DFT results

Mg4 cluster adsorbed on clean InP(110), putative global minimum, unreacted with the surface
functional: PBEsol
remark: the same calculation in r2SCAN+rVV10 missed its lab check; may include a change of the surface itself; the intact adatom is only metastable; a much lower form may have been missed; rests on an intact structure that is metastable against reacting with the surface; the flat form isn't level
energy to detach one atom as an isolated adatom: -0.78 eV